First-principles data

corundum (Al₂O₃), Ruᵢ defect, charge -1, spin 1/2, about C1 symmetry, nucleus: O with 3 Al at 1.83 to 1.93 Å and 1 Ru at 2.25 Å, 2.25 Å from the atom with the most spin by HSE06 (remark: this charge is never the stable one) => principal component of A(¹⁷O) with the smallest absolute value -45.1 MHz, oxygen-17 hyperfine interaction tensor eigenvalue with the middle absolute value -45.4 MHz, oxygen-17 hyperfine interaction tensor eigenvalue farthest from zero -85.2 MHz, core-polarization contribution to the ¹⁷O isotropic hyperfine coupling constant 9.87 MHz
HfN (hafnium nitride) (Fm3̄m, #225), solute Fe atoms, Δμ_i ≤ 0 and vacancy E_f ≥ 0 as the only bounds on the rich limits, no limits from other compounds by r2SCAN (remark: this method missed its lab check) => equilibrium activation energy for diffusion by the Hf vacancy mechanism, relative to its most stable site (Hf-rich limit) 4.09 eV, equilibrium activation energy for diffusion by the N vacancy mechanism, relative to its most stable site (Hf-rich limit) 3.41 eV, equilibrium activation energy for diffusion by the Hf vacancy mechanism, relative to its most stable site (N-rich limit) 3.20 eV, equilibrium activation energy for diffusion by the N vacancy mechanism, relative to its most stable site (N-rich limit) 6.06 eV
layered hexagonal GaN co-doped with 25 cat% Zn and 25 cat% Sn, held flat, cell and ions relaxed to zero stress, single Ga₂₄Zn₁₂Sn₁₂N₄₈ SQS cell by r²SCAN+rVV10 => mean Ga charge state from Bader partitioning, positive for electron loss 1.68 e, mean Zn charge state from Bader partitioning, positive for electron loss 1.14 e, mean Sn charge state from Bader partitioning, positive for electron loss 2.11 e, mean N charge state from Bader partitioning, positive for electron loss -1.65 e
4H-SiC(0001), with one H on each top Si atom, etch step (*C)SiF3 + HF(g) + H2O(g) → *CH + H2O(g) + SiF4(g) (HF breaking the last Si-C back bond, with H2O as the proton's relay; once the site has reacted with 2 HF), 0.98 nm² cell by r²SCAN+rVV10 (remark: not checked against measurements; may include the relief of strain in an etched pit; on the hexagonally stacked one of this polytype's two terraces) => ΔE (separated reactants → separated products) -3.09 eV, energy of reaction from infinitely separated reactants to surface-bound products prior to desorption -3.78 eV, energy to remove the two co-adsorbed product molecules to the gas phase 0.69 eV
gas-phase dissociation W(CO)5(PMe3) → W(CO)5 + PMe3 by PBE0-D3(BJ)//ωB97X-D3(BJ) (remark: not checked against measurements) => energy required to break the bond at T = 0 K 2.38 eV
hydrolytic cleavage of the Si-O linkage of Si(CH₂OH)(OH)₂-OSiH₃ by water, assisted by H₃PO₄(aq) (cluster model, low-k film or silane monolayer), 1 M etchant, 3 more waters treated explicitly, associative channel by PBE0-D3(BJ)/SMD//B3LYP-D4 (remark: this method missed its lab check; in ωB97M-V/SMD it lies below a neighboring minimum, so is no barrier from that side; a structure keeps a stray imaginary mode) => Gibbs free energy of the first transition state (Si-O bond formation and H transfer) relative to the separated reactants at 25 °C 59.5 kJ mol⁻¹
wurtzite OZn (P6₃mc, #186), Pb_{Zn} defect, zero net charge by HSE06 => d(Pb–O) for the 3 closest O atoms 2.27 Å, Pb–O stretching force constant for the 3 nearest O neighbors 6.7 eV/Å², Pb–O distance (4th nearest O atom) 2.40 Å, spring constant along the line from lead to the 4th closest oxygen atom 3.6 eV/Å²
a-SiO₂ (4.1 OH/nm²), band of the O-H stretch of hydrogen-bonded OH bonded to Si (one mode per cell) at the reacting site after the step O-H* + O-HfBr3* → (O)2HfBr2* + HBr (earlier: HfBr4 binds at O-H and loses Br as HBr), 1.5 nm² supercell by rev-vdW-DF2 (remark: one small patch, and a learned potential made the glass; the product may have lower forms) => mean bond distance of the stretching bonds 0.985 Å
Si₃H₈* → SiH₃SiHSiH₃* + H* on CoSi(100) (Co/Si-terminated) with 3.2 nm⁻² of preadsorbed N,N'-dimethylacetamidinate, 1.56 nm² cell, Me-amd: N,N'-dimethylacetamidinate by rev-vdW-DF2 (remark: this method missed its lab check on clean surfaces' barriers; it may split as it lands; the layer has a lower arrangement that the search missed; the barrier may be far too high, as the path may not begin at the reactant's lowest pose) => forward activation barrier from the adsorbed reactant 1.19 eV
clean Ru(101̄0), ordered monolayer of the amine C6H7N (R-NH2 → RNH2*, R = phenyl), 3.49 molecules/nm², 2 per cell by BEEF-vdW on rev-vdW-DF2 geometries (remark: not checked against measurements) => work function of the bare surface 4.96 eV
Si-I, Zn_{Si}–Bi_{Si}, charge 0, spin 1/2, about Cs symmetry, nucleus: Bi with 3 Si at 2.61 to 2.63 Å and 1 Zn at 2.66 Å, part of the defect, 3.82 Å from the atom with the most spin by DD-PBE0 on HSE06 geometries (remark: probably depends on the cell's size; rough, as it's sensitive to the k-mesh; the isotropic part lacks core polarization) => ²⁰⁹Bi isotropic hyperfine parameter a -66.7 MHz, b for ²⁰⁹Bi (A∥ = a + 2b) 10.7 MHz
a-SiOₓ (x = 1.75, Si₄₀O₇₀ model), one He atom, at the minimum-energy site of one simulation cell, centre 3.13 Å from the closest atom of the guest-free glass, closest contact He···O = 3.12 Å by PBE0-D3(BJ) on r²SCAN+rVV10 geometries (remark: not checked against measurements; the glass is a bond-switching model) => E_sol (vs. free gas, < 0 if bound) -0.06 eV